Computed values

SnO₂ (amorphous), reaction Sn-O + CH3OH → Sn-OCH3 + H-O of one molecule with one Sn-O bond, at one 1.92 Å bond picked for a low transition state, with the attacked Sn bonded to 6 O, and the leaving O to 2 Sn at an angle of 140° to the bond / r²SCAN+rVV10 (remark: a learned potential made the glass; other bonds change too) / zero-point correction ΔE_ZPE for the intact molecule adjacent to the bond before reaction (vs. isolated molecule and pristine glass): 0.11 eV
α-Al2O3 in R-3c, Zn on Al's site next to a vacancy of Al, charge -1, spin 3/2, about C1 symmetry, nucleus: Zn with 6 O at 1.93 to 2.18 Å, part of the defect, 4.69 Å from the atom with the most spin / HSE (remark: the ground state is unsure; the isotropic part lacks core polarization) / smallest-magnitude principal value of the ⁶⁷Zn hyperfine tensor: -6.01 MHz / principal component of A(⁶⁷Zn) with the second-largest absolute value: -11.3 MHz / ⁶⁷Zn HFC tensor eigenvalue of greatest magnitude: -12.1 MHz
GaN (0001) face bearing NH₃ on one in four first-layer Ga atoms and NH₂ on all the others, once it has adsorbed 1.0 HF/nm², reaction HF(g) → HF(surface, split or whole), 1.05 nm² cell / rev-vdW-DF2//r²SCAN+rVV10 (remark: not checked against measurements; the polar slab has an unscreened field) / avg. reaction energy, zero to current coverage: -1.55 eV
N diffusion in bulk Ir / rev-vdW-DF2 (remark: the same calculation in r2SCAN missed its lab check) / diffusion barrier of interstitial N: 2.06 eV
siloxane-terminated α-quartz SiO₂(0001), band of the umbrella of CH3 bonded to N (mixed with the antisymmetric deformation of CH3 bonded to N; 2 modes per cell) at the reacting site after the step SiMe3(NMe2) → SiMe3* + NMe2*, 1.4 nm² cell / r²SCAN+rVV10 (remark: such values missed their lab check in r2SCAN+rVV10; the product may have lower forms) / ω_harm (lowest mode of the band): 1433 cm-1 / max. harmonic freq. in the band: 1464 cm-1
3C-SiC in F-43m, C on Si's site next to N on C's site, 3C polytype, charge 0, spin 1/2, about C3v symmetry, nucleus: C with 4 Si at 1.87 to 1.89 Å, 3.55 Å from the atom with the most spin, mean of 3 alike / r²SCAN on HSE06 geometries / atomic spin population (Voronoi partitioning): 0.001 electrons
initially bare monoclinic HfO2(-111), then modified (O replaced by S: 3.1 per nm²), recoil ejection of HfS from the surface, kick along the outward normal to the group HfS as a whole with ligands that it shared with its neighbours, which has 4 Hf-O, 1 Hf-S and 1 S-Hf bonds to the surface and whose Hf lies 1.48 Å below the highest atom, 1.31 nm² cell at 0 K, one trajectory after a recoil of 17.27 eV, the departing fragment being the kicked atoms with any ligands that hung on them, less any that have broken away / r²SCAN molecular dynamics (remark: may be off, as the trajectory didn't conserve energy well) / vertical rise of the escaping fragment at 140.83 fs: 3.51 Å / vertical rise of the escaping fragment at 182.83 fs: 4.02 Å / vertical rise of the escaping fragment at 245.82 fs: 4.52 Å / vertical rise of the escaping fragment at 314.82 fs: 5.02 Å
aqueous etch step in which H₃PO₄ plus H₃O⁺ breaks the Si-O bond of Si(OH)F₂-OH, 3 further explicit waters, etchant at 1 mol/L, its parts already together, associative path / LC-ωPBE-D3(BJ)/SMD//B3LYP-D4 (remark: this method missed its lab check; the change with temperature is unreliable) / log10(k_Eyring/s⁻¹) per bond at 80 °C with 1 mol/L pre-associated etchant: 4.3 / log10(k_Eyring/s⁻¹) per bond at 160 °C with 1 mol/L pre-associated etchant: 4.1
monoclinic arsenic triselenide in #14, Ir-for-As substitution (Ir_{As}), on the 4e site with 3 Se neighbours at a mean 2.43 Å / r²SCAN+rVV10 with HSE06 band edges + a polaron self-interaction correction (remark: a lower state may be missing; spin-orbit coupling matters here, and is left out; less sure for a partly filled d or f shell) / (+1/0) thermodynamic transition level above the valence band edge: 0.27 eV / (+1/0) thermodynamic transition level below the conduction band edge: 1.72 eV
β-gallium oxide in #12, complex of a Ti-for-Ga substitution and a Li-for-Ga substitution (Ti_{Ga}–Li_{Ga}), charge +1, spin 1, on the Ga site with 4 O at a mean 1.84 Å and the Ga site with 6 O at a mean 2.00 Å, about C1 symmetry, nucleus: O with 2 Ga at 1.89 to 2.01 Å and 1 Li at 1.93 Å, with the most spin / HSE / ¹⁷O A_iso: -30.3 MHz / ¹⁷O anisotropic hfi parameter (A∥ − a)/2: -62.7 MHz / nuclear quadrupole coupling constant of ¹⁷O: -12.3 MHz / asymmetry parameter η: 0.52 / atomic spin population (Voronoi partitioning): 0.821 electrons / s-projected spin magnetization within the atom's PAW sphere: 0.013 electrons
fluorosilicate glass (SiOF) with 7% F (modelled as Si36F8O68), reaction Si-O + H2S → Si-SH + H-O of one molecule with one Si-O bond, at one 1.62 Å bond picked for a low transition state, with the attacked Si bonded to 1 F and 3 O, and the leaving O to 2 Si at an angle of 122° to the bond / r²SCAN+rVV10 (remark: this method missed its lab check on reaction energies; the glass is a bond-switching model) / Gibbs free energy of reaction at 25 °C with each gas at 1 bar: 1.24 eV / Gibbs free energy of reaction at 400 °C with each gas at 1 bar: 1.84 eV / Gibbs free energy of reaction at 900 °C with each gas at 1 bar: 2.59 eV
hexagonal ruthenium (Ru) in #194, (0001) cleavage through a layer of substitutional Mo on Ru sites, 3.95 Mo per nm² or 1 per 4 primitive cells of the plane, neutral cell, cut between atomic planes 2.13 Å apart / r²SCAN (remark: this method missed its lab check) / change in relaxed work of separation per Mo atom (bulk-to-surface segregation energy, negative if embrittling): 0.04 eV / relative change in relaxed work of separation with respect to the pure crystal: 0.5 %
CHCHCHC adsorbed on CsCl-type RuSi(110), Ru/Si termination, Si precoverage 14.4 nm⁻², 0.97 nm² cell / rev-vdW-DF2 (remark: the surface itself rearranges) / shortest adsorbate-to-substrate C–Si bond distance: 1.85 Å / length of the longest C-C bond within the adsorbed species: 1.47 Å / longest C-H bond length in the adsorbate: 1.10 Å
HF on Al/Cu-terminated η2-CuAl(001) (axis setting b < c < a) / optB88-vdW//rev-vdW-DF2 (remark: the same calculation in rev-vdW-DF2 missed its lab check on binding energies) / Gibbs adsorption energy within the harmonic approximation at 200 °C and 10 Pa: 0.60 eV / Gibbs adsorption energy within the harmonic approximation at 300 °C and 10 Pa: 0.81 eV / Gibbs adsorption energy within the harmonic approximation at 400 °C and 10 Pa: 1.02 eV
SiO₂ on a 4H-SiC(112̄0) substrate, Si atom (bonded to 2 O at 1.64 to 1.69 Å, 1 C at 1.86 Å and 1 Si at 2.48 Å; 1.5 Å from the defect's centre; 0.6 Å into the amorphous SiO2 from the interface) at an O vacancy (charge 0; 1.7 Å into the amorphous SiO2 from the interface) in a stack / r²SCAN ΔSCF on HSE06 geometries (remark: atoms' shifts narrowly missed their lab check; one small model of the interface; the frozen core made Si's shifts 12% too large in test molecules; includes this model's interface dipole) / Si 2p XPS peak shift toward higher binding energy relative to the mean line inside defect-free 4H-SiC: 0.90 eV
the reaction SiHCl3* → SiHCl2* + Cl* on Si-terminated C54-TiSi2(111) precovered with 4.4 CH3CH(CH3)O per nm², 1.36 nm² cell / harmonic transition-state theory on rev-vdW-DF2 (remark: this method missed its lab check on clean surfaces' barriers; the layer has a lower arrangement that the search missed; the surface itself rearranges; counts from the reactant's rearranged layer; the search may have missed a lower arrangement of the layer; the barrier may be too low, as DFT didn't follow the whole path; a lower path may have been missed) / log10 of the probability of reaction per impinging gas molecule at 300 °C, provided the layer does not block it: -15.8